DFT results

Ti2Sn [P63/mmc], pressure: 12 GPa by DFT (r2SCAN) → lowest zone-center optical phonon frequency (negative if imaginary) 78.08 cm⁻¹
4H-Ag [P63/mmc], +2.4% uniaxial strain along [11-20], other dimensions held by HISS → lowest zone-center optical phonon frequency (negative if imaginary) 42.43 cm⁻¹
CaO2 [Cmcm], on the lattice of SrO2 by DFT (r2SCAN) → lowest zone-center optical phonon frequency (negative if imaginary) 74.23 cm⁻¹
Zr2N [I41/amd], biaxially strained by +3% in the (001) plane by HSEsol → lowest zone-center optical phonon frequency (negative if imaginary) 168.5 cm⁻¹
disilver trioxide [Fdd2] by DFT-PBEsol → lowest zone-center optical phonon frequency (negative if imaginary) 104.8 cm⁻¹
rhombohedral antimony, biaxially strained by -1.5% in the (10-10) plane by PET-OMAD-S (machine-learned potential) → lowest zone-center optical phonon frequency (negative if imaginary) 78.17 cm⁻¹
Si7C [Pmm2], constrained to the Ge7C lattice by hybrid DFT (HSE06) → lowest zone-center optical phonon frequency (negative if imaginary) 153.4 cm⁻¹
HfZrRuZn [I4/mmm] by hybrid DFT (HSE06) → lowest zone-center optical phonon frequency (negative if imaginary) 95.05 cm⁻¹